Simulation summary

compound, system, method, remark, Fermi-contact hyperfine coupling a for silicon-29 [MHz], A_dip(²⁹Si) (A∥ = A_iso + 2A_dip) [MHz]
3C-silicon carbide, "carbon on the silicon site next to nitrogen replacing carbon, 3C polytype, charge 0, spin 1/2, about C3v symmetry, nucleus: Si with 4 C at 1.87 to 1.91 Å, 2.66 Å from the atom with the most spin, mean of 3 alike", DD-PBE0 on HSE06 geometries, the isotropic part lacks core polarization, -40.3, -2.69
diamond cubic silicon, "substitutional tin atom next to a chromium interstitial, charge +1, spin 5/2, about C2v symmetry, nucleus: Si with 3 Si at 2.32 to 2.39 Å, 1 Cr at 2.51 Å and 1 Sn at 2.61 Å, 2.51 Å from the atom with the most spin, mean of 2 alike", PBEsol on HSE06 geometries, the isotropic part lacks core polarization, 3.64, 1.20